Compound, Symmetry, Method, Worst-axis resistivity scaling figure of merit ρ0 × λ [×10⁻¹⁶ Ω m²]
IrPt5, Cmmm, r²SCAN, 5.70
PtRhNb14, Cmmm, r²SCAN, 12.3